Computed values

Calculations on the reaction Si-N + HF → Si-F + H-N of one molecule with one Si-N bond in non-crystalline Si2N2O (for one typical Si–N bond of length 1.75 Å, Si bound to 2 O and 2 N, departing N bound to 3 Si, Si–N–Si angles of 131° and 132° to this bond) with r2SCAN on r2SCAN+rVV10 geometries (remark: barely checked against measurements; a learned potential made the glass; probably about 0.2 eV too low, to judge by coupled cluster on molecules) yield an energy of the activated complex relative to the free gas and the bare glass of 1.44 eV and an energy barrier relative to the most stable pre-reaction complex at the bond of 1.61 eV. Calculations on the reaction Co(CH3CN)* + 2 Cl* → Co vacancy + CoCl2(CH3CN)(g) at a top Co atom (originally bonded to 5 Cl) on CoCl2(10-14) (1.49 nm² surface cell) with r2SCAN+rVV10 (remark: not checked against measurements) yield an energy change on desorption of the etch product of 2.66 eV. With r2SCAN + Landauer transport, we obtain for Mg solute at a symmetric Σ11 (332)/[1-10] tilt boundary in BCC Mo (on Mo sites, solute coverage 4.3 atoms/nm²) (remark: this method missed its lab check on pure metals' clean boundaries; the solute changed the boundary's structure; may not be converged) a RA_doped − RA_clean of -0.020 fΩ m², a RA product of 0.895 fΩ m², an average reflection probability R of 51.9 % and an area-normalized Landauer conductance of 0.5797 ×10¹⁵ S/m². With DFT (r2SCAN), we obtain for an In atom (bonded to 4 O; to 5 O without the defect; 2.83 Å from the defect) at an O vacancy holding one H (charge +1; as H on metal; the missing O was bonded to 3 In and 1 Zn; nearest metals In at 1.8 Å, In at 2.5 Å, In at 2.8 Å, In at 2.9 Å and Zn at 3.0 Å) in amorphous InGaZnO4 of low density (5.53 g/cm³) (remark: such values missed their lab check, which had only other elements; a learned potential made the glass; the sign means little, as η is near 1) a ¹¹⁵In quadrupolar coupling constant C_Q of -190 MHz and a quadrupole asymmetry parameter η of 0.98. Calculations on H2 adsorbed on a full inhibitor layer of pivalic acid (bound by tBuCOOH + OH* → C5H9O2* + H2O; 0.7 per nm²) on SiOCH model surface of methylated a-SiO2 (2.8 Si-CH3/nm², 1.4 OH/nm²) (cell footprint 1.45 nm², gas pressure set to 10 Pa) with transition-state theory on HSE06-D3(BJ)//r2SCAN+rVV10 (remark: r2SCAN+rVV10 missed its lab check on layers' densities and losses; one patch of a glass that a learned potential made; the slab may have a lower form) yield a log10 of the fractional coverage of physisorbed or chemisorbed intact molecules in equilibrium with the gas at 250 °C, not counting reactions of -6.5. With r2SCAN on PBEsol geometries, we obtain for amorphous Cu80O20 (melt-quenched) (remark: a learned potential made the glass) a Cu share of the Fermi-level PDOS (approx.) of 85 % and an O share of the Fermi-level PDOS (approx.) of 15 %. Calculations on Al(CH3)I2 surface species on an Al3Ta(110) slab with aluminum termination with RPBE//rev-vdW-DF2 (remark: the same calculation in rev-vdW-DF2 missed its lab check on binding energies) yield a harmonic-oscillator adsorption free energy at 10 Pa, 200 °C of 0.20 eV, a harmonic-oscillator adsorption free energy at 10 Pa, 300 °C of 0.48 eV and a harmonic-oscillator adsorption free energy at 10 Pa, 400 °C of 0.75 eV. Calculations on a random distribution of B on the Si sublattice of TiSi2 (space group Fddd) (4% of Si sites, equivalent to 2.9 per 100 total lattice sites) with DFT-PBEsol yield a typical nearest-neighbor distance d(B–B) of 4.86 Å, a typical distance d(B–Ti) to the closest Ti atom of 2.45 Å, a typical distance d(B–Si) to the closest Si atom of 2.31 Å, a typical nearest-neighbor distance d(Ti–Ti) of 3.15 Å, a typical distance d(Ti–Si) to the closest Si atom of 2.52 Å and a typical nearest-neighbor distance d(Si–Si) of 2.51 Å.